Mg at the Hf site in amorphous HfO₂ and amorphous SiO₂ between TiN(001) electrodes with 1.7 additional O per nm², z = 2.5 Å from the electrode's outer plane, interface 1 (with amorphous HfO₂), 1 N + 6 O coordination, 8.6×10¹³ cm⁻² | HSE06 (remark: one site in one model) | number of Bader electrons that the electrode gains from the defect: -0.90 | Bader charge of the Mg atom: 1.75 e
Nb_Hf in an amorphous-HfO₂ stack with TiN(001) electrodes on both sides, 2.1 Å from the outermost electrode layer at interface 1, site with 1 N + 5 O nearest neighbours, areal density 8.6×10¹³ cm⁻² | LAK (remark: one site in one model) | number of Bader electrons that the electrode gains from the defect: -0.32 | Bader charge of the Nb atom: 2.19 e